r²SCAN+DMFT at 600 K, paramagnetic predicts that inverse spinel NiAl2O4 (space group P4_122, #91) (double counting: following, kelvin: 600) has a paramagnet's largest lasting local moment along one axis by DMFT of 1.88 μB and a largest instantaneous local moment along one axis by DMFT of 1.91 μB.